DFT results

We ran r²SCAN on an N dangling bond (backed by three Ga) near the interface of SiO₂ on the polar faces of Al₀.₂₅Ga₀.₇₅N (1.0 Å into the Al0.25Ga0.75N from interface 2, the N face, (000-1), of Al0.25Ga0.75N against SiO2, total charge 0, reaction: N• + H2 → N-H + H) (remark: one path at one site in one model; not checked against measurements) and found that its initial-state energy relative to the isolated neutral dangling bond and gas-phase H₂ is 0.71 eV, its apparent activation energy relative to the separated neutral dangling bond and gas-phase H₂ is 1.08 eV, its final-state energy relative to the isolated neutral dangling bond and gas-phase H₂ is 0.22 eV and its reaction energy for infinitely separated reactants and products is 0.10 eV.
We ran HISS on a C dangling bond back-bonded to three Si atoms near the interface of SiO₂ on the polar faces of 4H-SiC (model 4) (0.8 Å into the 4H-SiC from interface 2, the C face, (000-1), of 4H-SiC against SiO2, total charge 0, reaction: C• + H2 → C-H + H) (remark: one path at one site in one model; the same calculation in HSE06 missed its lab check) and found that its initial-state energy relative to the isolated neutral dangling bond and gas-phase H₂ is 0.65 eV, its apparent activation energy relative to the separated neutral dangling bond and gas-phase H₂ is 0.85 eV and its reaction energy for infinitely separated reactants and products is 0.12 eV.
We ran LC-ωPBE on trivalent Ge center back-bonded to two Ge atoms and one O atom near the Ge(001)/SiO₂ interface (0.6 Å into the Ge from interface 1, total charge 0, reaction: Ge• + H2 → Ge-H + H) (remark: one path at one site in one model; the released atom ends up bonded, not free; not checked against measurements) and found that its initial-state energy relative to the isolated neutral dangling bond and gas-phase H₂ is 0.12 eV, its apparent activation energy relative to the separated neutral dangling bond and gas-phase H₂ is 1.32 eV and its reaction energy for infinitely separated reactants and products is 1.15 eV.
We ran LC-ωPBE on an N dangling bond (backed by two Si) near the interface of Si3N4 on the polar faces of GaN (3.3 Å into the amorphous Si3N4 from interface 2, the N face, (000-1), of GaN against Si3N4, total charge 0, reaction: N• + H2 → N-H + H) (remark: one path at one site in one model; the released atom ends up bonded, not free; not checked against measurements) and found that its initial-state energy relative to the isolated neutral dangling bond and gas-phase H₂ is 0.32 eV and its reaction energy for infinitely separated reactants and products is -0.05 eV.
When Si dangling bond back-bonded to two Si and one O near the interface of the Hf₀.₅Zr₀.₅O₂/SiO₂/Si(001) stack (0.5 Å into the Si from interface 4, the lower (001) face of Si against SiO2, total charge 0, reaction: Si• + H2 → Si-H + H) is calculated with r²SCAN+rVV10 (remark: one path at one site in one model; the released atom ends up bonded, not free; the same calculation in HSE06 missed its lab check), the initial-state energy relative to the isolated neutral dangling bond and gas-phase H₂ is -0.27 eV, the apparent activation energy relative to the separated neutral dangling bond and gas-phase H₂ is 0.80 eV, the final-state energy relative to the isolated neutral dangling bond and gas-phase H₂ is -0.61 eV and the reaction energy for infinitely separated reactants and products is 0.99 eV.
We ran LC-ωPBE on an N dangling bond (backed by two Si) near the interface of Si₃N₄ on the polar faces of Al₀.₂₅Ga₀.₇₅N (2.4 Å into the amorphous Si3N4 from interface 2, the N face, (000-1), of Al0.25Ga0.75N against Si3N4, total charge 0, reaction: N• + H2 → N-H + H) (remark: one path at one site in one model; the released atom ends up bonded, not free; not checked against measurements) and found that its initial-state energy relative to the isolated neutral dangling bond and gas-phase H₂ is 0.35 eV, its apparent activation energy relative to the separated neutral dangling bond and gas-phase H₂ is 1.38 eV and its reaction energy for infinitely separated reactants and products is 0.16 eV.
When trivalent Si center back-bonded to two Si atoms and one O atom near the Si(001)/HfSiO₄ interface (0.7 Å into the Si from interface 1, the upper (001) face of Si against HfSiO4, total charge 0, reaction: Si• + H2 → Si-H + H) is calculated with LC-ωPBE (remark: one path at one site in one model; the released atom ends up bonded, not free; the same calculation in HSE06 missed its lab check), the initial-state energy relative to the isolated neutral dangling bond and gas-phase H₂ is 0.18 eV, the apparent activation energy relative to the separated neutral dangling bond and gas-phase H₂ is 1.18 eV and the reaction energy for infinitely separated reactants and products is 0.86 eV.
When a Ga DB backed by three N atoms near the GaN(11̄00)/SiO₂ interface (0.7 Å into the GaN from interface 2, total charge 0, reaction: Ga• + H2 → Ga-H + H) is calculated with LC-ωPBE (remark: one path at one site in one model; not checked against measurements), the initial-state energy relative to the isolated neutral dangling bond and gas-phase H₂ is 0.13 eV, the final-state energy relative to the isolated neutral dangling bond and gas-phase H₂ is 1.16 eV and the reaction energy for infinitely separated reactants and products is 1.05 eV.
When a Si dangling bond (backed by three Si, a centre of the Pb family) near the interface of SiO2 on Si(110) (0.7 Å into the Si from interface 2, total charge 0, reaction: Si• + H2 → Si-H + H) is calculated with HISS (remark: one path at one site in one model; the bonds that change differ from those named; the released atom ends up bonded, not free; the same calculation in HSE06 missed its lab check), the initial-state energy relative to the isolated neutral dangling bond and gas-phase H₂ is 0.46 eV, the apparent activation energy relative to the separated neutral dangling bond and gas-phase H₂ is 1.54 eV, the final-state energy relative to the isolated neutral dangling bond and gas-phase H₂ is 0.90 eV and the reaction energy for infinitely separated reactants and products is 1.10 eV.
We ran HISS on a Si dangling bond (backed by three Si, a model of the Pb1 centre) near the interface of Si(001)/Si₄O₅N₂ interface (1.0 Å into the Si from interface 2, total charge 0, reaction: Si• + H2 → Si-H + H) (remark: one path at one site in one model; the released atom ends up bonded, not free; the same calculation in HSE06 missed its lab check) and found that its initial-state energy relative to the isolated neutral dangling bond and gas-phase H₂ is 0.38 eV, its apparent activation energy relative to the separated neutral dangling bond and gas-phase H₂ is 1.47 eV, its final-state energy relative to the isolated neutral dangling bond and gas-phase H₂ is 0.87 eV and its reaction energy for infinitely separated reactants and products is 1.12 eV.
We ran HISS on a C DB backed by three Si atoms near the 4H-SiC(0001)/Al₂O₃ interface (0.9 Å into the 4H-SiC from interface 2, the C face, (000-1), of 4H-SiC against Al2O3, total charge 0, reaction: C• + H2 → C-H + H) (remark: one path at one site in one model; the released atom ends up bonded, not free; the same calculation in HSE06 missed its lab check) and found that its initial-state energy relative to the isolated neutral dangling bond and gas-phase H₂ is 0.89 eV, its apparent activation energy relative to the separated neutral dangling bond and gas-phase H₂ is 0.99 eV and its reaction energy for infinitely separated reactants and products is 0.22 eV.
When a near-interface Si dangling bond with two Si and one Ge back-bonds at SiO₂ on Si-strained Si₀.₇₅Ge₀.₂₅(110) (0.8 Å into the Si0.75Ge0.25 from interface 2, total charge 0, reaction: Si• + H2 → Si-H + H) is calculated with r²SCAN (remark: one path at one site in one model; the released atom ends up bonded, not free; the same calculation in HSE06 missed its lab check), the initial-state energy relative to the isolated neutral dangling bond and gas-phase H₂ is 0.16 eV, the apparent activation energy relative to the separated neutral dangling bond and gas-phase H₂ is 1.11 eV, the final-state energy relative to the isolated neutral dangling bond and gas-phase H₂ is 0.80 eV and the reaction energy for infinitely separated reactants and products is 1.33 eV.
When a Ga dangling bond with two As and one O back-bond near the Al₂O₃/Ga-terminated GaAs(001) interface (0.8 Å into the GaAs from interface 1, the upper cation-terminated (001) face of GaAs against Al2O3, total charge 0, reaction: Ga• + H2 → Ga-H + H) is calculated with HISS (remark: one path at one site in one model; the released atom ends up bonded, not free; not checked against measurements), the initial-state energy relative to the isolated neutral dangling bond and gas-phase H₂ is 0.48 eV, the apparent activation energy relative to the separated neutral dangling bond and gas-phase H₂ is 1.27 eV, the final-state energy relative to the isolated neutral dangling bond and gas-phase H₂ is 0.22 eV and the reaction energy for infinitely separated reactants and products is 1.29 eV.
We ran HSE06 on a germanium dangling bond with two Si back-bonds and one Ge back-bond near the SiO₂/Si₀.₅Ge₀.₅(001) interface, Si₀.₅Ge₀.₅ relaxed (1.4 Å into the Si0.5Ge0.5 from interface 1, total charge 0, reaction: Ge• + H2 → Ge-H + H) (remark: one path at one site in one model; the released atom ends up bonded, not free; an end point may not be fully relaxed; this method missed its lab check) and found that its initial-state energy relative to the isolated neutral dangling bond and gas-phase H₂ is 0.25 eV, its apparent activation energy relative to the separated neutral dangling bond and gas-phase H₂ is 1.62 eV, its final-state energy relative to the isolated neutral dangling bond and gas-phase H₂ is 0.67 eV and its reaction energy for infinitely separated reactants and products is 1.49 eV.
When a dangling bond on an N atom bonded to three Ga, near the Al₂O₃–Al₀.₂₅Ga₀.₇₅N(0001) interface (1.0 Å into the Al0.25Ga0.75N from interface 2, the N face, (000-1), of Al0.25Ga0.75N against Al2O3, total charge 0, reaction: N• + H2 → N-H + H) is calculated with LC-ωPBE (remark: one path at one site in one model; not checked against measurements), the initial-state energy relative to the isolated neutral dangling bond and gas-phase H₂ is 0.58 eV, the final-state energy relative to the isolated neutral dangling bond and gas-phase H₂ is -0.07 eV and the reaction energy for infinitely separated reactants and products is -0.37 eV.
When a Si dangling bond backed by two Si and one Ge near the interface of the HfO₂/SiO₂ stack on Si₀.₅Ge₀.₅(001) strained to Si (0.5 Å into the Si0.5Ge0.5 from interface 1, the upper (001) face of Si0.5Ge0.5 against SiO2, total charge 0, reaction: Si• + H2 → Si-H + H) is calculated with RPBE (remark: one path at one site in one model; the bonds that change differ from those named; the released atom ends up bonded, not free; the same calculation in HSE06 missed its lab check), the initial-state energy relative to the isolated neutral dangling bond and gas-phase H₂ is 0.00 eV, the apparent activation energy relative to the separated neutral dangling bond and gas-phase H₂ is 1.41 eV, the final-state energy relative to the isolated neutral dangling bond and gas-phase H₂ is 0.18 eV and the reaction energy for infinitely separated reactants and products is 1.27 eV.
When the As_2O≡Ga• defect near the interface of Al₂O₃ on cation-ended In₀.₅Ga₀.₅As(001) (0.5 Å into the In0.5Ga0.5As from interface 1, the upper cation-terminated (001) face of In0.5Ga0.5As against Al2O3, total charge 0, reaction: Ga• + H2 → Ga-H + H) is calculated with r²SCAN (remark: one path at one site in one model; the released atom ends up bonded, not free; not checked against measurements), the initial-state energy relative to the isolated neutral dangling bond and gas-phase H₂ is -0.03 eV, the apparent activation energy relative to the separated neutral dangling bond and gas-phase H₂ is 0.84 eV and the reaction energy for infinitely separated reactants and products is 1.56 eV.
When an N dangling bond (backed by three Ga) near the interface of Al2SiO5 on GaN(0001) (1.1 Å into the GaN from interface 2, the N face, (000-1), of GaN against Al2SiO5, total charge 0, reaction: N• + H2 → N-H + H) is calculated with r²SCAN (remark: one path at one site in one model; the start was held apart, and is no minimum; the released atom ends up bonded, not free; not checked against measurements), the initial-state energy relative to the isolated neutral dangling bond and gas-phase H₂ is 0.68 eV.
When a C dangling bond (backed by three C) near the interface of SiO2 on diamond(111) (0.8 Å into the diamond from interface 2, total charge 0, reaction: C• + H2 → C-H + H) is calculated with r²SCAN (remark: one path at one site in one model; not checked against measurements), the initial-state energy relative to the isolated neutral dangling bond and gas-phase H₂ is 0.68 eV, the apparent activation energy relative to the separated neutral dangling bond and gas-phase H₂ is 0.75 eV, the final-state energy relative to the isolated neutral dangling bond and gas-phase H₂ is 0.50 eV and the reaction energy for infinitely separated reactants and products is 0.22 eV.
When a dangling bond on an N atom bonded to three Ga, near the Al₂O₃–GaN(0001) interface (1.0 Å into the GaN from interface 2, the N face, (000-1), of GaN against Al2O3, total charge 0, reaction: N• + H2 → N-H + H) is calculated with HSE06 (remark: one path at one site in one model; the start is hardly a minimum; not checked against measurements), the initial-state energy relative to the isolated neutral dangling bond and gas-phase H₂ is 0.55 eV.
We ran HISS on the near-interface indium dangling bond (backed by two phosphorus atoms and one oxygen atom) in a stack of Al₂O₃ on indium-terminated InP(001) (0.5 Å into the InP from interface 1, the upper cation-terminated (001) face of InP against Al2O3, total charge 0, reaction: In• + H2 → In-H + H) (remark: one path at one site in one model; the released atom ends up bonded, not free; not checked against measurements) and found that its initial-state energy relative to the isolated neutral dangling bond and gas-phase H₂ is 0.04 eV, its apparent activation energy relative to the separated neutral dangling bond and gas-phase H₂ is 1.24 eV and its reaction energy for infinitely separated reactants and products is 1.67 eV.
When trivalent Ge center back-bonded to two Ge atoms and one O atom near the Ge(001)/HfO₂ interface (0.4 Å into the Ge from interface 2, the lower (001) face of Ge against HfO2, total charge 0, reaction: Ge• + H2 → Ge-H + H) is calculated with HISS (remark: one path at one site in one model; the released atom ends up bonded, not free; the start is hardly a minimum; not checked against measurements), the initial-state energy relative to the isolated neutral dangling bond and gas-phase H₂ is 0.81 eV.
We ran r²SCAN+rVV10 on a Si dangling bond (backed by one Ge, one O and one Si) near the interface of HfO2/SiO2 on Si0.75Ge0.25(001) strained to Si (0.6 Å into the Si0.75Ge0.25 from interface 1, the upper (001) face of Si0.75Ge0.25 against SiO2, total charge 0, reaction: Si• + H2 → Si-H + H) (remark: one path at one site in one model; the released atom ends up bonded, not free; the same calculation in HSE06 missed its lab check) and found that its initial-state energy relative to the isolated neutral dangling bond and gas-phase H₂ is -0.01 eV, its apparent activation energy relative to the separated neutral dangling bond and gas-phase H₂ is 0.79 eV and its reaction energy for infinitely separated reactants and products is 1.10 eV.
When an N dangling bond (backed by three Ga) near the interface of HfO2 on GaN(0001) (1.1 Å into the GaN from interface 2, the N face, (000-1), of GaN against HfO2, total charge 0, reaction: N• + H2 → N-H + H) is calculated with HSE06 (remark: one path at one site in one model; the released atom ends up bonded, not free; may include a change elsewhere in the stack; the start is hardly a minimum; not checked against measurements), the initial-state energy relative to the isolated neutral dangling bond and gas-phase H₂ is 0.77 eV.